First-principles data

## Sc3Te4 (C2/m, no. 12)
r2SCAN meta-GGA results
DOS within ~0.2 eV of EF: 0.498 states/eV per atom

## BaFeCoP2 (I-4m2), (100) surface, 5.6 Å film
DFT (PBEsol) results
DOS within ~0.2 eV of EF: 0.882 states/eV per atom
electron spin polarization in an energy window around EF: -20.02 %
highest spin magnetic moment among all atomic sites: 1.536 μB

## Sc3SiN (100) (P4/mbm, no. 127), 6.0 Å thick layer
DFT (PBEsol) results
DOS within ~0.2 eV of EF: 1.157 states/eV per atom

## Fe4Al3, slab cut parallel to the (001) plane, ~10 Å thick ({100} of the parent cubic lattice)
DFT (PBEsol) results
DOS within ~0.2 eV of EF: 0.741 states/eV per atom
electron spin polarization in an energy window around EF: -26.53 %
highest spin magnetic moment among all atomic sites: 2.047 μB

## TaRhSi (Pnma), (100) surface, 9.5 Å film
DFT-LDA results
DOS within ~0.2 eV of EF: 0.443 states/eV per atom

## CaMg4La5 (110) (P4/mmm, no. 123), 11.1 Å thick layer
r2SCAN+SOC results
remark: doubtful
DOS within ~0.2 eV of EF: 1.164 states/eV per atom

## BaPt2AsSb (P21/m), (010) surface, 6.9 Å film
DFT (PBEsol) results
remark: doubtful: the cell's symmetry or starting geometry may have kept it from a lower structure
DOS within ~0.2 eV of EF: 0.620 states/eV per atom

## Ba2Pt6GaAs (11-20) (R-3m, no. 166), 13.4 Å thick layer
r2SCAN+SOC results
DOS within ~0.2 eV of EF: 0.441 states/eV per atom

## MAX-phase V2GaC (10-10), 7.5 Å thick layer
r2SCAN+SOC results
DOS within ~0.2 eV of EF: 0.765 states/eV per atom

## Mn2Fe3Al4 (P-3m1, no. 164)
DFT (PBEsol) results
DOS within ~0.2 eV of EF: 0.875 states/eV per atom
electron spin polarization in an energy window around EF: -25.25 %
Hill shear modulus: 70.84 GPa
E_Hill: 185.3 GPa
C11: 311.1 GPa
C12: 105.8 GPa

## Mg3Sc3Pd2Au (P-62m, no. 189)
DFT (PBEsol) results
DOS within ~0.2 eV of EF: 0.882 states/eV per atom

## Ti6MoCo5 (001) (Immm, no. 71), 12.6 Å thick layer
DFT (PBEsol) results
DOS within ~0.2 eV of EF: 0.765 states/eV per atom
highest spin magnetic moment among all atomic sites: 0.000 μB

## bcc Na (111), 19.3 Å thick layer
r2SCAN meta-GGA results
remark: doubtful
DOS within ~0.2 eV of EF: 0.555 states/eV per atom

## Ni5GeS2 (I4/mmm, no. 139), nanosheet, 1L
rVV10 results
DOS within ~0.2 eV of EF: 0.696 states/eV per atom

## Ti6RuFe (100) (I4/mmm, no. 139), 10.6 Å thick layer
r2SCAN meta-GGA results
DOS within ~0.2 eV of EF: 1.077 states/eV per atom

## Zr2Nb2C3 (11-20) (R-3m, no. 166), 4.8 Å thick layer
DFT-LDA results
DOS within ~0.2 eV of EF: 0.836 states/eV per atom

## MgAg5Ga6 (010) (C2/m, no. 12), 8.8 Å thick layer
HSE06 hybrid DFT results
remark: doubtful
DOS within ~0.2 eV of EF: 0.275 states/eV per atom

## Ca3Zn (100) (Pnma, no. 62), 7.9 Å thick layer
r2SCAN meta-GGA results
DOS within ~0.2 eV of EF: 1.015 states/eV per atom

## ordered Hf0.4Zr0.6N (110) (I4/mmm, no. 139), 9.1 Å thick layer
vdW-DF2 results
DOS within ~0.2 eV of EF: 0.467 states/eV per atom

## CaZrP (P4/nmm), (100) surface, 14.4 Å film
MGGAC results
DOS within ~0.2 eV of EF: 0.522 states/eV per atom

## CaMgAuIn, slab cut parallel to the (110) plane, approximately 12 Å thick, indexed in the unit cell of the ordered structure
HSE12s results
DOS within ~0.2 eV of EF: 0.457 states/eV per atom

## Co3CuAl2 (110) (P4mm, no. 99), 5.9 Å thick layer
HISS results
DOS within ~0.2 eV of EF: 0.193 states/eV per atom
electron spin polarization in an energy window around EF: 39.17 %
highest spin magnetic moment among all atomic sites: 1.828 μB

## Ti4AlSb (110) (C2/m, no. 12), 13.6 Å thick layer
r2SCAN+SOC results
DOS within ~0.2 eV of EF: 1.046 states/eV per atom

## MgHf4Zr5 (P4/mmm)
r2SCAN+rVV10+SOC results
DOS within ~0.2 eV of EF: 1.223 states/eV per atom

## ScFe6Ge4 (0001) (R-3m, no. 166), 13.1 Å thick layer
vdW-DF2 results
remark: not the ground state
DOS within ~0.2 eV of EF: 1.014 states/eV per atom
electron spin polarization in an energy window around EF: -24.40 %
highest spin magnetic moment among all atomic sites: 2.080 μB

## La3Ni4Si2 (C2/m)
DFT (PBEsol) results
DOS within ~0.2 eV of EF: 0.785 states/eV per atom

## LaSc2In3 (110) (P4/mmm, no. 123), 10.2 Å thick layer
HSE06 hybrid DFT results
DOS within ~0.2 eV of EF: 0.482 states/eV per atom

## CrB-type NiB (001), 7.4 Å thick layer
DFT (PBEsol) results
DOS within ~0.2 eV of EF: 0.338 states/eV per atom

## LaPdMnGe2 (I-4m2, no. 119)
LDA+SOC results
DOS within ~0.2 eV of EF: 0.663 states/eV per atom
highest spin magnetic moment among all atomic sites: 3.082 μB
largest single-atom μ_orb (magnitude): 0.010 μB

## Li3TbBi2 (P-3m1, no. 164)
vdW-DF2 results
DOS within ~0.2 eV of EF: 0.688 states/eV per atom
electron spin polarization in an energy window around EF: -84.57 %
highest spin magnetic moment among all atomic sites: 5.598 μB

## HfAu5 (010) (Cmmm, no. 65), 6.0 Å thick layer
DFT (PBEsol) results
DOS within ~0.2 eV of EF: 0.782 states/eV per atom

## Sc4PdNi2Zn (R-3m)
r2SCAN+rVV10 results
DOS within ~0.2 eV of EF: 0.719 states/eV per atom